Calculated properties

Within r2SCAN+SOC, a (001)-oriented surface of orthorhombic Y1 Zn6 Zr5 (space group #71) (21.2 Å film) is found to have a WF of 4.1 eV.
trigonal C1 Hf3 N5 Zr3 (space group #156) was studied in PBEsol, where its density of electronic states g(E) within roughly 0.4 eV on either side of the Fermi level equals 0.279 states/eV per atom.
Within MACE-MPA-0 (machine-learned potential), tetragonal Co1 Ge2 Nb1 (space group #129) is found to have an elastic constant C44 of 109.9 GPa, a Poisson's ratio (Voigt–Reuss–Hill average) of 0.285, a longitudinal sound speed in the polycrystalline material of 5.878 km s⁻¹, a transverse sound velocity vt of the polycrystalline aggregate of 3.223 km s⁻¹ and a θD from elastic constants of 434.0 K.
A (100)-oriented surface of tetragonal N1 Ta2 Zr1 (space group #129) (4.9 Å film) was studied in HSE06, where its computed Eg equals 0.0 eV.
Within HSE06, orthorhombic Cr3 Ru1 V4 (space group #47) is found to have a density of electronic states g(E) within roughly 0.4 eV on either side of the Fermi level of 0.512 states/eV per atom.
Within r2SCAN, Hf2ZrRu3Co3Al3 (space group Imm2) is found to have an incompressibility of 200 GPa.
Within HSE06, Y3IrPd2Al3 (space group P31m) is found to have a density of electronic states g(E) within roughly 0.4 eV on either side of the Fermi level of 0.537 states/eV per atom.
A (110)-oriented surface of orthorhombic Bi1 Ca1 I1 O2 (space group #63) (15.7 Å film) was studied in HSE06, where its mean nearest-neighbour distance equals 2.437 Å, its film thickness (nucleus to nucleus) equals 14.74 Å and its minimum interatomic distance equals 2.141 Å.
A neutral O interstitial in GaAl3N3P (space group Cm) (32-atom cell, from the pure elements) was studied in PBEsol, where its E_form equals -1.3 eV.
A neutral missing Y atom (site 2 of 2) in tetragonal B4 Ni1 Y1 (space group #139) (24-atom cell, from the pure elements) was studied in r2SCAN+rVV10, where its E_form equals 5.4 eV.
Within PBEsol, a neutral Ti vacancy (site 2 of 3) in Ti2S3 (space group P-31c) (40-atom cell, Ti-rich) is found to have an E_form of 3.0 eV.
A Pt substitutional on Au (5-fold site) in tetragonal Au3 In4 La1 (space group #123) (1 in 12) was studied in HSE06, where its energy of substitution equals -0.7 eV.
Within r2SCAN, a (110)-oriented surface of cubic Au1 Zn2 Zr1 (space group #216) (11.4 Å film) is found to have a γ_surf of 1.3 J m⁻².
A neutral missing Sc atom (site 3 of 3) in monoclinic N1 O5 Sc5 (space group #12) (33-atom cell, from the pure elements) was studied in vdW-DF (remark: doubtful: it includes the strain energy of another functional's geometry), where its E_form equals 2.1 eV.
trigonal B2 V1 (space group #164) was studied in HSE06, where its density of electronic states g(E) within roughly 0.4 eV on either side of the Fermi level equals 0.290 states/eV per atom.
tetragonal Ga1 Na1 O2 (space group #122) was studied in r2SCAN, where its strong-absorption onset (α = 10 μm⁻¹) equals 4.508 eV, its spectral reflectance at 589 nm equals 7.446 %, its index of refraction at 589 nm equals 1.751, its extinction coefficient k at 589 nm equals 0.000, its index of refraction at 193 nm equals 1.650 and its extinction coefficient k at 193 nm equals 0.610.
A Bi substitutional on Zn (site 1 of 2) in monoclinic O8 Ta2 Zn3 (space group #15) (1 in 6) was studied in PBEsol, where its total magnetization of the cell equals 0.996 μ_B and its max. atomic spin moment ms equals 0.141 μ_B.
Within PET-OMAD-S (machine-learned potential), a neutral missing Zr atom (next to 12 Zr) in tetragonal Ag1 Au1 Zr6 (space group #139) (32-atom cell, from the pure elements) is found to have an E_form of 2.7 eV.
Within MACE-MPA-0 (machine-learned potential), a Pd substitutional on Sn in tetragonal Cu2 Hg1 Sn1 Te4 (space group #121) (1 in 4) is found to have an energy of substitution of 0.7 eV.
Within r2SCAN+rVV10, the (110) surface of LiMgN (space group F-43m) (7.0 Å film) is found to have an E_vac − E_CBM of 2.6 eV.
orthorhombic Cu1 Ni2 Ta1 (space group #59) was studied in r2SCAN, where its length of lattice vector a equals 4.297 Å, its unit-cell parameter b equals 5.204 Å, its unit-cell edge length c equals 4.418 Å, its crystallographic density Dx equals 12.16 g/cc, its mean nearest-neighbour distance equals 2.500 Å and its average distance from Ta to its 12 nearest neighbors equals 2.604 Å.
Within r2SCAN0, rhombohedral Cl6 Rb1 Ru1 (space group #166) is found to have a computed maximum bandgap in the neighbourhood of the Fermi energy of 2.755 eV, a computed HOMO-LUMO gap of 2.755 eV and a max. atomic spin moment ms of 2.135 μ_B.
Within PBEsol, a (100)-oriented surface of tetragonal F2 Ru1 Y2 (space group #139) (3.5 Å film) is found to have a γ_surf of 1.1 J m⁻².
Within MACE-MPA-0 (machine-learned potential), a S substitutional on Te (12-fold site) in keithconnite (Pd20Te7) (1 in 14) is found to have an energy of substitution of 1.1 eV.
Zn substituting for Al (site 3 of 4) in TiCo2Ni3Al4 (space group P4mm) (1 in 16) was studied in PBEsol, where its density of electronic states g(E) within roughly 0.4 eV on either side of the Fermi level equals 0.669 states/eV per atom.
A (11-20)-oriented surface of rhombohedral Al4 As1 In1 P4 (space group #160) (7.9 Å film) was studied in PBEsol, where its E_vac − E_CBM equals 4.3 eV.
Within HSE06, a neutral missing Ba atom (3-fold site) in triclinic As2 Ba5 (space group #2) (28-atom cell) is found to have a density of electronic states g(E) within roughly 0.4 eV on either side of the Fermi level of 0.705 states/eV per atom.
A neutral Mg vacancy in EuMg2Sb2 (space group P-3m1) (30-atom cell) was studied in r2SCAN, where its density of electronic states g(E) within roughly 0.4 eV on either side of the Fermi level equals 1.331 states/eV per atom, its spin polarization ratio near the Fermi energy equals 93.40 %, its total magnetization of the cell equals 40.03 μ_B and its max. atomic spin moment ms equals 6.469 μ_B.
Within SOGGA, a (010)-oriented surface of orthorhombic Cu1 Ge1 N1 O1 (space group #26) (20.2 Å film) (remark: doubtful: it includes the strain energy of another functional's geometry) is found to have a γ_surf of 1.5 J m⁻².
The (100) surface of V4WRu (space group Cmmm) (4.2 Å film) was studied in r2SCAN, where its density of electronic states g(E) within roughly 0.2 eV on either side of the Fermi level equals 1.342 states/eV per atom.
A Li substitutional on Au (site 2 of 2) in hexagonal Ag1 Au6 Mg1 (space group #187) (1 in 18) was studied in optB86b-vdW, where its density of electronic states g(E) within roughly 0.4 eV on either side of the Fermi level equals 0.293 states/eV per atom.
Within HSEsol+SOC, a (110) surface slab of Ge1 S4 Sc5 (about 12 Å thick ({210} on the underlying cubic axes), with Y for the outermost Sc) is found to have a WF of 2.1 eV.